Calculated properties

r²SCAN+rVV10 predicts that a lone sodium (Na) atom on free-standing pristine monolayer 1H-MoS₂, lattice stretched 4% in both in-plane directions (at its adsorption site) (remark: the spin state depends on the k-mesh) has a Hirshfeld spin population of Na, N↑ − N↓ of 0.00 μB and a total spin moment M_tot of 1 μB.